DFT results

| formula | functional | remark | result |
|---|---|---|---|
| MgZnO (Mg fraction 0.3125)/Mg0.25Cd0.125Zn0.625O heterostructure (substrate: GaN(10−10)) | HSE06 + spin-orbit coupling | this method failed a lab check: barrier for holes | hole barrier from the first layer into the second -0.0306 eV |
| Ge/In0.0625Al0.25Ga0.6875As0.75P0.25 heterostructure (substrate: Ge(110)) | HSE06 + spin-orbit coupling | - | hole barrier from the first layer into the second 0.854 eV; calculated first layer's gap 0.716 eV; calculated second layer's gap 1.76 eV |
| AlGaN (Al fraction 0.1875)/In0.25Al0.3125Ga0.4375N heterostructure (substrate: Al0.1875Ga0.8125N(10−10)) | HSE06 + spin-orbit coupling | this method failed a lab check: barrier for holes | hole barrier from the first layer into the second -0.0822 eV |
| LaScO3/KTaO3 on LaScO3(001) | a dielectric-dependent hybrid + spin-orbit coupling | - | hole barrier from the first layer into the second -0.0615 eV; calculated first layer's gap 6.17 eV; calculated second layer's gap 3.65 eV |
| LaScO3/Ba0.5Sr0.5TiO3 heterostructure (substrate: NdScO3(001)) | a dielectric-dependent hybrid + spin-orbit coupling | - | hole barrier from the first layer into the second -0.377 eV; calculated first layer's gap 6.18 eV; calculated second layer's gap 3.18 eV |
| Ge/AlPSb (Sb fraction 0.25) heterostructure (substrate: GaAs(110)) | HSE06 + spin-orbit coupling | - | hole barrier from the first layer into the second 1.04 eV; calculated first layer's gap 0.711 eV; calculated second layer's gap 1.54 eV |
| GaSb/In0.3125Al0.375Ga0.3125As0.6875Sb0.3125 on GaSb(001) | HSE06 + spin-orbit coupling | - | hole barrier from the first layer into the second 0.398 eV; calculated first layer's gap 0.589 eV |
| In0.125Al0.5625Ga0.3125N/InGaN (In fraction 0.1875) heterostructure (substrate: GaN(10−10)) | HSE06 + spin-orbit coupling | this method failed a lab check: barrier for holes | hole barrier from the first layer into the second -0.571 eV |
| Mg0.375Cd0.125Zn0.5O/CdZnO (Cd fraction 0.125) heterostructure (substrate: GaN(10−10)) | HSE06 + spin-orbit coupling | this method failed a lab check: barrier for holes | hole barrier from the first layer into the second -0.411 eV |
| β-(Al0.25Ga0.75)2O3/β-(Al0.75Ga0.25)2O3 heterostructure (substrate: β-(Al0.25Ga0.75)2O3(−201)) | a dielectric-dependent hybrid + spin-orbit coupling | this method failed a lab check: barrier for holes | hole barrier from the first layer into the second 0.351 eV |
| KTa0.5Sb0.5O3/Sr0.5Pb0.5TiO3 heterostructure (substrate: Sr0.5Pb0.5TiO3(001)) | a dielectric-dependent hybrid + spin-orbit coupling | - | hole barrier from the first layer into the second -1.64 eV; calculated first layer's gap 5.40 eV; calculated second layer's gap 2.64 eV |
| Hg0.25Mg0.75S0.875Te0.125/AlPSb (Sb fraction 0.625) heterostructure (substrate: InP(110)) | HSE06 + spin-orbit coupling | - | hole barrier from the first layer into the second -1.29 eV; calculated first layer's gap 2.18 eV; calculated second layer's gap 1.37 eV |